Simulation summary

When the recoil ejection of Ru from the surface of initially adsorbate-free Ru(0001) slab with O added at an areal density of 7.9 nm⁻² (0 K, 0.76 nm² cell, Ru kicked outward along the normal, 9 Ru-Ru and 2 Ru-O bonds to the surface, 1.16 Å below the topmost atom) is calculated with r²SCAN molecular dynamics (remark: not checked against measurements), the outward kinetic energy of escaped ruthenium (estimated, 11.2 eV recoil) is 0.01 eV, the outward kinetic energy of escaped ruthenium (estimated, 11.82 eV recoil) is 0.55 eV and the outward kinetic energy of escaped ruthenium (estimated, 12.78 eV recoil) is 1.66 eV.